Computed values

Task: estimate the r2SCAN result for an isolated P impurity in Ti₃GaC₂ MAX phase.
Answer: enthalpy of solution of P -1.81 eV, phosphorus solution energy E_sol at saturation 0.25 eV and ΔV_rel(P) -4.5 Å3

Q: What does r2SCAN give for an isolated P impurity in NbGe (No. 198)?
A: The enthalpy of solution of P is -1.20 eV, the phosphorus solution energy E_sol at saturation is 0.59 eV and the ΔV_rel(P) is -3.8 Å3.

Q: What does r2SCAN give for an isolated P impurity in WC-type RuB?
A: The enthalpy of solution of P is -0.54 eV, the phosphorus solution energy E_sol at saturation is 0.72 eV and the ΔV_rel(P) is 6.7 Å3.

Q: What does r2SCAN give for an isolated P impurity in Ti₅MoN₆ (No. 12)?
A: The enthalpy of solution of P is 2.73 eV, the phosphorus solution energy E_sol at saturation is 4.15 eV and the ΔV_rel(P) is 11.9 Å3.

Q: What does r2SCAN give for an isolated P impurity in Hf₄SiC₂ (No. 63)?
A: The enthalpy of solution of P is -2.57 eV, the phosphorus solution energy E_sol at saturation is -0.04 eV and the ΔV_rel(P) is -2.3 Å3.

Task: estimate the r2SCAN result for an isolated P impurity in MnFe₂Ge₃ (No. 65).
Answer: enthalpy of solution of P -0.10 eV, phosphorus solution energy E_sol at saturation 1.24 eV, ΔV_rel(P) -1.7 Å3 and heat of solution at saturation minus that from the element 1.35 eV

Task: estimate the r2SCAN result for an isolated P impurity in TiFeGe₂ (No. 55).
Answer: enthalpy of solution of P -0.84 eV, phosphorus solution energy E_sol at saturation 0.62 eV and ΔV_rel(P) -4.9 Å3

Task: estimate the r2SCAN result for an isolated P impurity in Zr₇N₈ (No. 2).
Answer: enthalpy of solution of P 1.47 eV, phosphorus solution energy E_sol at saturation 1.65 eV and ΔV_rel(P) 9.9 Å3